DFT results

## an extra Ag atom in amorphous As2Se3, charge +1, mean over cells
r²SCAN+rVV10 on r²SCAN geometries results
remark: the same calculation in r2SCAN missed its lab check; a learned potential made the glass; the guest binds to a flaw of the glass in some cells
ΔE‡ for 10 Å migration from the lowest-energy site: 0.61 eV

## beta-silicon nitride in P6₃/m, Sb on the N site, charge -1, spin 1/2, on the N site with 3 Si at a mean 1.74 Å, about Cs symmetry, nucleus: Sb with 3 Si at 2.36 to 2.39 Å, part of the defect, 2.36 Å from the atom with the most spin
DD-PBE0 on HSE06 geometries results
remark: this charge is never the stable one; the isotropic part lacks core polarization
A_iso(¹²¹Sb): -31.0 MHz
axial component (A∥ − A_iso)/2 of the antimony-121 hyperfine tensor: -3.09 MHz

## gaseous Rh(CO)3(NO), name: tricarbonyl(nitrosyl)rhodium
ωB97X-D3(BJ) results
center–ligand internuclear distance R(Rh–C): 1.978 Å
rhodium–nitrogen distance: 1.771 Å
smallest angle subtended at rhodium by two bonded carbon atoms: 99 degrees
max. bond angle C-Rh-C: 100 degrees
smallest carbon–rhodium–nitrogen angle: 118 degrees
maximum C–Rh–N valence angle: 119 degrees

## Si(001) 2×1 surface, H-terminated away from the reaction site, with one As atom immediately beneath the site, reaction SiH2Cl2(g) → SiH2Cl* + Cl* (dissociative adsorption) at the two atoms of one dimer (bare Si and bare Si), surface supercell of 2.36 nm²
transition-state theory on r²SCAN+rVV10 results
remark: this method missed its lab check on barriers; a barrierless path may exist
log rate (base 10, s⁻¹ per free site) with the gas at 1 Torr as the initial state, at 400 °C: 1.4
log rate (base 10, s⁻¹ per free site) with the gas at 1 Torr as the initial state, at 600 °C: 1.5
log rate (base 10, s⁻¹ per free site) with the gas at 1 Torr as the initial state, at 800 °C: 1.5
log rate (base 10, s⁻¹ per free site) with the gas at 1 Torr as the initial state, at 1000 °C: 1.6
log10 of the rate constant in s⁻¹ from the adsorbed state at 400 °C: 9.8
log10 of the rate constant in s⁻¹ from the adsorbed state at 600 °C: 10.3

## amorphous InGaZnO₄ cooled from the melt at 3 K/ps, Zn atom (neighbours O at 1.90, 1.93 and 1.96 Å; H at 1.73 Å; nearest metal In at 3.04 Å; 1.73 Å from the defect) at interstitial H (charge -1; as H on metal; nearest metals Zn at 1.7 Å, In at 1.8 Å, In at 2.8 Å, Ga at 3.3 Å and Zn at 3.5 Å)
HSE06 on r²SCAN geometries results
remark: such values missed their lab check; a learned potential made the glass; usually not the lowest form at this charge; the sign means little, as η is near 1
electric quadrupole interaction constant C_Q(⁶⁷Zn): 22.6 MHz
EFG tensor asymmetry: 0.94

## gas-phase dissociative attachment (e + BH₂(AsH₃) → AsH₃ + BH₂⁻)
PBE0-D3(BJ)//ωB97X-D3(BJ) results
remark: not checked against measurements; a ground state's spin is unsure; the neutral has a lower form
thermochemical threshold at 0 K: 0.84 eV

## Cl-terminated Si(001)-(2×1) under +3.0% biaxial strain, reaction GeH4(g) + Cl* → H* + GeH3Cl(g) (exchange with a surface group; the two bonds swap partners) at a surface Si atom, surface supercell of 2.51 nm²
RPBE//r²SCAN+rVV10 results
remark: not checked against measurements
barrier height referenced to the adsorbed state: 1.98 eV
E_TS relative to separated reactants: 2.09 eV
E_b,rev referenced to the adsorbed products: 1.26 eV
overall barrier height, largest energy difference between any state and a later, higher one, counting desorption: 2.09 eV

## antiperovskite TlCa₃N, relaxed using the r2SCAN functional
DFT (PBEsol) results
ρ₀ × λ, isotropic constant electron mean free path: 17.5 ×10⁻¹⁶ Ω m²

## bare TiN(100), MoCl5 adsorbed on a full inhibitor layer of benzotriazole (bound by benzotriazole → C6H4N3* + ½ H2; 5.0 per nm²), 1.78 nm² cell
transition-state theory on r²SCAN+rVV10 results
remark: not checked against measurements; its electronic state is in doubt; the adsorbed precursor is ionized, so this holds only at about one per cell; with estimated vibrations
Arrhenius E_a for molecular desorption at 400 °C: 1.10 eV
log₁₀ of the Arrhenius prefactor for desorption of the intact molecule, in s⁻¹, at 400 °C: 16.8
common logarithm of k_des in s⁻¹ for the molecularly adsorbed species leaving intact at 250 °C: 6.2
common logarithm of k_des in s⁻¹ for the molecularly adsorbed species leaving intact at 400 °C: 8.6
common logarithm of k_des in s⁻¹ for the molecularly adsorbed species leaving intact at 550 °C: 10.1

## isolated slab with 8 metal-atom layers built from bulk ferroelectric Pca21 ZrO₂ in the (110) orientation, top and bottom surfaces each with 5 adsorbed H₂O per 37 Å² cell, polar direction c
r²SCAN+rVV10 results
remark: not checked against measurements
avg. cation Bader charge, cation layer no. 1 from surface, avg. of both faces: 2.71 e
avg. cation Bader charge, cation layer no. 2 from surface, avg. of both faces: 2.68 e
avg. cation Bader charge, cation layer no. 3 from surface, avg. of both faces: 2.68 e
avg. cation Bader charge, cation layer no. 4 from surface, avg. of both faces: 2.68 e

## wurtzite GaN containing 50 at.% yttrium relative to total cations, fully relaxed, one Ga₂₄Y₂₄N₄₈ SQS, lowest unconstrained polarization switching pathway found for 48 f.u.
r²SCAN+rVV10 results
remark: not checked against measurements
ΔE_sw (switching barrier): 38.8 meV per formula unit

## NiPdTe in Pnma, r2SCAN structure, axes b < c < a
r²SCAN + SOC results
(ρ₀λ)_a, constant mean free path: 23.3 ×10⁻¹⁶ Ω m²
(ρ₀λ)_b, constant mean free path: 12.4 ×10⁻¹⁶ Ω m²
product of bulk resistivity and electron mean free path for current along c, with constant mean free path: 19.4 ×10⁻¹⁶ Ω m²
ρλ (constant λ, from direction-averaged σ): 17.2 ×10⁻¹⁶ Ω m²

## Al (aluminum) in Fm3̄m, cleavage along a (111) plane doped with Ir at Al sites, 3.63 Ir atoms/nm² (1 per 4 primitive surface cells), charge-neutral supercell, cleaved between atomic layers 2.30 Å apart
PBEsol on rescaled r²SCAN geometries results
remark: the same calculation in r2SCAN missed its lab check
change in relaxed work of separation per Ir atom (bulk-to-surface segregation energy, negative if embrittling): 0.31 eV
change in relaxed work of separation ΔW_sep/W_sep,0 relative to the pure crystal: 9.1 %

## CH₃CH(ads) → CH₃(ads) + CH(ads) on δ-Ni₂Si(100) with Ni termination, axes b < a < c
RPBE//rev-vdW-DF2 results
activation energy (E_a) relative to the adsorbed reactant state: 1.32 eV

## methylated amorphous SiO2 (a model of SiOCH), with 2.8 Si-CH3 and 1.4 OH per nm², carrying the product of O-H* + Ru(EtCp)2 → O-Ru(EtCp)* + EtCpH, reaction Ru(EtCp)* + H2 → RuH* + EtCpH, cell footprint 1.45 nm², gas pressure set to 10 Pa
transition-state theory on optB88-vdW//r²SCAN+rVV10 results
remark: not checked against measurements; a lower path may exist; a spin crossing wasn't calculated; one patch of a glass that a learned potential made; the precursor's own reaction is doubtful; the product can fall back, so it assumes a further step that takes 1 s; the slab may have a lower form
log10(r_net / s⁻¹) per site at 150 °C, competing reactions neglected: -26.8
log10(r_net / s⁻¹) per site at 250 °C, competing reactions neglected: -23.6
log10(r_net / s⁻¹) per site at 350 °C, competing reactions neglected: -19.5
log10(r_net / s⁻¹) per site at 450 °C, competing reactions neglected: -15.6

## reaction CH₃C(C)CHC(CH)CH₃* + O* → CH₃C(C)CHC(C)CH₃* + OH* on the Ru(0001) surface
RPBE//rev-vdW-DF2 results
energy barrier measured from the isolated adsorbed reactants: 1.39 eV

## oxygen-deficient HfO₂ in the antipolar Pbca phase, with 3.12% of oxygen sites empty and no charge compensation, Hf₃₂O₆₂ supercell, cell shape and volume relaxed to zero stress
DFT-LDA results
remark: not checked against measurements
energy relative to the polar orthorhombic Pca2_1 phase: -20.2 meV per formula unit

## scission of surface-bound Al(CH₃)₃ into surface-bound Al(CH₃)₂ and CH₃ on the Al/Rh termination of RhAl(110)
rev-vdW-DF2 results
remark: this method missed its lab check
activation energy (E_a) relative to the adsorbed reactant state: 0.00 eV
energy of the activated complex relative to the reactant in the gas phase: -1.47 eV

## the reaction CH3N(CH2)NH2* → CH2N(CH2)NH2* + H* on Cu(111)
harmonic transition-state theory on rev-vdW-DF2 results
remark: this method missed its lab check on barriers
log₁₀ of the forward rate constant k_f (s⁻¹) at 200 °C: 5.6
log₁₀ of the forward rate constant k_f (s⁻¹) at 300 °C: 7.2
log₁₀ of the forward rate constant k_f (s⁻¹) at 400 °C: 8.3
log10 of the backward rate constant in site⁻¹ s⁻¹ at 300 °C and unit coverages: 10.3

## B1 magnesia, P on the O site, charge +2, spin 1/2, about C2 symmetry, nucleus: P with 1 O at 1.74 Å and 4 Mg at 2.24 to 2.41 Å, part of the defect and with the most spin
PBEsol on HSE06 geometries results
remark: this charge is never the stable one
spin density integrated over the atom's Voronoi cell: 0.515 electrons

## one bismuth atom on an unsupported, defect-free monolayer of 1H-MoS₂
rev-vdW-DF2 on r²SCAN+rVV10 geometries results
remark: the same calculation in r2SCAN+rVV10 missed its lab check
binding energy at the most stable site, relative to the free atom (positive = bound): 0.40 eV
energy of the transition state for crossing the sheet, with the free atom as zero: 6.78 eV

## substitutional Mo at the Si site 4.2 Å below the Ru/Si-terminated CsCl-type RuSi(110) surface
BEEF-vdW on rescaled rev-vdW-DF2 geometries results
remark: the same calculation in rev-vdW-DF2 missed its lab check on pure metals
substitution energy E_sub (Mo on the Si site, elemental solid reference states): 2.19 eV

## V_O defect in amorphous In-Ga-Zn oxide, In/Ga/Zn = 2/1/2, model 1 (161 atoms/cell), Fermi level at E_C, reservoir ½O₂
DFT (r2SCAN) results
remark: a learned potential made the glass; not checked against measurements
defect formation energy at the lowest-energy site, q = +2: 1.52 eV
defect formation energy at the lowest-energy site, q = 0: 2.83 eV

## HfO₂ (monoclinic, (001) orientation) between TiN(111) electrode layers, Hf atom (bonded to 6 O at 2.00 to 2.29 Å; 2.5 Å into the monoclinic HfO2(001) from the electrode's outer plane) in a stack
r²SCAN ΔSCF results
remark: atoms' shifts narrowly missed their lab check; one small model of the interface; the oxide's binding energies are probably too high
ΔBE (Hf 4f, Fermi-referenced solid minus vacuum-referenced HfF₄ gas): -8.90 eV

## clean Cu(111) vs. amorphous HfO₂ with 6.7 OH/nm², initial uptake of isopropoxodimethylaluminium with no inhibitor, p_precursor = 10 Pa
transition-state theory on rev-vdW-DF2//r²SCAN+rVV10 (no better than guessing on published processes) results
remark: this method missed its lab check on sticking probabilities; first steps on ideal surfaces, not a film's selectivity; one patch of a glass that a learned potential made; this approach missed its lab check on selectivity; uptake on Cu(111) may be too high; uptake on HfO2 may be too high
log10 of the uptake rate ratio of Cu(111) to HfO₂ at 150 °C: -0.4

## dissociation of adsorbed CH₂N into adsorbed HCN and H on Ir(111)
harmonic transition-state theory on RPBE//rev-vdW-DF2 results
remark: the saddle is mainly another motion than the bond's breaking
log₁₀ of the forward rate constant k_f (s⁻¹) at 200 °C: 3.2
log₁₀ of the forward rate constant k_f (s⁻¹) at 300 °C: 4.9
log₁₀ of the forward rate constant k_f (s⁻¹) at 400 °C: 6.1
log10 of the backward rate constant in site⁻¹ s⁻¹ at 300 °C and unit coverages: 5.6

## MoO₂F₂ + CH₄ → Mo(CH₃O)(OH)F₂ (addition, gas phase)
ωB97X-D3(BJ) results
internuclear distance R(H-C) of the ruptured bond in the reaction product: 4.57 Å
Mayer bond order of the broken H-C bond in the product: 0.00
length of the newly formed H–O bond in the product: 0.97 Å
Mayer bond order of the product's new hydrogen–oxygen bond: 0.94
length of the newly formed C–O bond in the product: 1.43 Å
Mayer bond order of the product's new carbon–oxygen bond: 0.86

## prereaction adduct in the vapor-phase silylation RhCl(CO)₂ + SiH₂Cl₂ → Rh(SiHCl₂)(CO)₂ + HCl, singlet spin state
ωB97X-D3(BJ) results
r_H–Cl (bond formed during the reaction): 2.76 Å
Mayer bond index of the H-Cl bond that the reaction creates: 0.00

## Be₁₇Ti₂ in R3̄m, relaxed using the r2SCAN functional
LAK + Boltzmann transport with a constant relaxation time results
remark: the same calculation in r2SCAN missed its lab check on Hall coefficients for a constant mean free path
ordinary Hall coefficient R_0 at 295 K in a weak field parallel to a (negative for electron-like carriers): 4.02 ×10⁻¹⁰ m³/C
ordinary weak-field Hall coefficient at 295 K with the field along the c axis (negative for electron-like carriers): 1.28 ×10⁻¹⁰ m³/C
directional mean of the ordinary Hall coefficient for ω_cτ ≪ 1 at 295 K (R_H < 0 for electrons): 3.10 ×10⁻¹⁰ m³/C

## amorphous phase of In-Ga-Zn-O with 1:1:4 cation stoichiometry, O atom (bonded to 2 Ga and 1 Zn; 2.91 Å from the defect) at an O vacancy (charge 0; the missing O was bonded to 1 Ga and 2 Zn; nearest metals Ga at 1.5 Å, Zn at 1.7 Å, Zn at 1.7 Å, Zn at 3.4 Å and Zn at 3.4 Å)
HSE06 on r²SCAN geometries results
remark: such values missed their lab check; a learned potential made the glass
C_Q (e²qQ/h) of ¹⁷O: 4.71 MHz

## Si dangling bond with three C neighbors and an added H atom near the 4H-SiC(11̄00)/SiO₂ interface, Δz = 0.4 Å into 4H-SiC from interface 2
DFT (r2SCAN) results
remark: one site in one model; a lower structure may be missing; the defect moves or rebonds away from this site; the same calculation in HSE06 missed its lab check
energy gain on capture of a free H atom (positive if bound) without change of the charge state +1: 1.74 eV

## 4H-silicon carbide, O interstitial adjacent to a Si vacancy defect, 4H polytype, charge -1, spin 1/2, on the hexagonal site of Si, about Cs symmetry, nucleus: Si with 4 C at 1.87 to 1.90 Å, 4.56 Å from the atom with the most spin, mean of 2 alike
r²SCAN on HSE06 geometries results
spin density integrated over the atom's Voronoi cell: 0.008 electrons